Q: What does r2SCAN on HSE06 geometries give for arsenic on the gallium site (As_Ga) in wurtzite gallium nitride (charge +1, spin 1/2, about C3v symmetry, nucleus: Ga with 4 N at 1.93 to 2.01 Å, 3.86 Å from the atom with the most spin, mean of 6 alike) (remark: this charge is never the stable one; the isotropic part lacks core polarization; in a test radical the isotropic part was over 25% off the all-electron value)?
A: The A_iso(⁶⁹Ga) is -9.51 MHz and the dipolar hyperfine coupling T(⁶⁹Ga) (A∥ = A_iso + 2T) is 0.45 MHz.

Task: estimate the DD-PBE0 on HSE06 geometries result for N on As's site next to a vacancy of Ga in zinc-blende GaAs (F-43m) (charge -2, spin 1/2, about C1 symmetry, nucleus: Ga with 4 As at 2.44 to 2.47 Å, 2.44 Å from the atom with the most spin) (remark: the isotropic part lacks core polarization).
Answer: A_iso(⁶⁹Ga) -25.0 MHz and dipolar hyperfine coupling T(⁶⁹Ga) (A∥ = A_iso + 2T) 2.10 MHz

Q: What does HSE06 give for Mg on Ga's site in β-Ga2O3 (C2/m) (charge +1, spin 1, on the Ga site with 6 O at a mean 2.00 Å, about C1 symmetry, nucleus: Ga with 4 O at 1.81 to 1.90 Å, 4.58 Å from the atom with the most spin) (remark: the isotropic part lacks core polarization)?
A: The A_iso(⁶⁹Ga) is -27.7 MHz and the dipolar hyperfine coupling T(⁶⁹Ga) (A∥ = A_iso + 2T) is -0.35 MHz.

Q: What does PBEsol on HSE06 geometries give for cobalt on the gallium site (Co_Ga) in monoclinic IGZO (InGaZnO₄) (P2/m) (Ga and Zn ordered in rows, charge +1, spin 3/2, about Cs symmetry, nucleus: Ga with 5 O at 1.86 to 2.14 Å, 3.32 Å from the atom with the most spin, mean of 2 alike) (remark: the ground state is unsure; the isotropic part lacks core polarization)?
A: The A_iso(⁶⁹Ga) is 8.88 MHz and the dipolar hyperfine coupling T(⁶⁹Ga) (A∥ = A_iso + 2T) is 1.45 MHz.